{"compound": "Sn-doped InGaZnO₄ (R3m, 6.25% of Ga sites, 7.7×10²⁰ cm⁻³)", "system": "host crystal with unmixed Ga and Zn layers at its undoped r2SCAN lattice constants, regularly spaced neutral dopants, without spin-orbit effects", "method": "LAK on r²SCAN geometries", "remark": "not checked against measurements", "rms electron–impurity matrix element times supercell volume at momentum transfer 0.60 Å⁻¹, 1.09 eV from the band edge [eV Å³]": 140}
{"compound": "methylated amorphous SiO2 (a model of SiOCH), with 2.8 Si-CH3 and 1.4 OH per nm²", "system": "isopropoxodimethylaluminium adsorbed, 1.45 nm² cell", "method": "transition-state theory on ωB97M-V//r²SCAN+rVV10", "remark": "not checked against measurements; one patch of a glass that a learned potential made; the slab may have a lower form", "Arrhenius activation energy for molecular desorption (250 °C) [eV]": 1.42, "log10 of the first-order rate constant for molecular desorption in s⁻¹ at 150 °C": 5.1, "log10 of the first-order rate constant for molecular desorption in s⁻¹ at 250 °C": 8.3, "log10 of the first-order rate constant for molecular desorption in s⁻¹ at 350 °C": 10.5, "log10 of the first-order rate constant for molecular desorption in s⁻¹ at 450 °C": 12.1}
{"compound": "Rh_4 cluster adsorbed on Ru(0001)", "system": "not reacted with the substrate", "method": "RPBE", "remark": "the same calculation in r2SCAN+rVV10 missed its lab check; a larger cell may hold a lower, longer shape", "energy of the heaped or upright form less the flat-lying form [eV]": 1.24}
{"compound": "removal of one chlorine atom from an isolated IrH₂Cl molecule to leave IrH₂", "method": "ωB97M-V//ωB97X-D3(BJ)", "remark": "not checked against measurements", "dissociation energy at 0 K [eV]": 3.41}
{"compound": "dimerized Si(100) (2×1) with a monolayer of H, one on each dimer atom", "system": "Si atom (in Cl3Si; bonded to 3 Cl, and to Si of the surface) of the adsorbed product of the step Si-H* + SiCl4 → Si-SiCl3* + HCl, θ = 0.85 nm⁻²", "method": "r²SCAN on r²SCAN+rVV10 geometries", "remark": "the product may have lower forms", "net Bader charge of the silicon atom in the ground state [e]": 1.85, "q_Bader(Si) with the core hole (hole charge included) [e]": 1.31, "adsorbate Bader electron gain in the core-hole state (overstates charge transfer)": 0.56}
{"compound": "hydroxylated m-HfO₂(1̄11) with terminal and bridging OH coverages of 2.3 and 2.3 nm⁻²", "system": "surface Hf atom (bonded to 6 O, and to O of the adsorbate; 1.5 Å below the adsorbate-free surface's top heavy atom) beside intact adsorbed Hf(MeCp)2Me(OMe), θ = 0.76 nm⁻²", "method": "r²SCAN+rVV10", "length of the shortest hafnium–oxygen bond [angstrom]": 2.06, "largest bond length d(Hf–O) [angstrom]": 2.24, "distance from surface Hf to the bonded O atom of the adsorbate [angstrom]": 2.14}
{"compound": "one Xe atom on unsupported monolayer graphene containing a six-atom ring vacancy with substitutional O at its 6 edge sites", "method": "transition-state theory on r²SCAN+rVV10", "remark": "not checked against measurements; rough, by a factor of ten or more; no tunnelling", "common logarithm of the passage rate in s⁻¹ through one opening from gas at 1 bar and 25 °C": -19.0, "log10 of the pre-exponential factor in s⁻¹ for permeation per pore from the gas at 1 bar and 25 °C": 5.3, "common logarithm of the passage rate in s⁻¹ through one opening from gas at 1 bar and 400 °C": -5.2, "log10 of the pre-exponential factor in s⁻¹ for permeation per pore from the gas at 1 bar and 400 °C": 5.5}
{"compound": "amorphous In-Ga-Zn oxide (In:Ga:Zn = 10:1:1)", "system": "O atom (bonded to 3 In; 3.41 Å from the defect) at an O vacancy (charge +2; the missing O was bonded to 4 In; nearest metals In at 2.1 Å, In at 2.4 Å, In at 2.6 Å, In at 2.6 Å and Zn at 3.4 Å)", "method": "r2SCAN", "remark": "not checked against measurements; a learned potential made the glass; without the cell's charged background, about 0.2 eV higher per unit of positive charge; with the core hole its sign may differ", "O 1s XPS binding energy shift (initial-state approximation) referenced to the mean of all O sites in the defect-free film [eV]": 0.17, "change in the atom's initial-state O 1s binding energy on introducing the defect [eV]": 0.16}